Computed values

PBEsol run on Hg4SSeTe2 (R3m), on the lattice of Cd4SSeTe2 finished: density of states within about 0.2 eV of the Fermi level = 0.062 states/eV per atom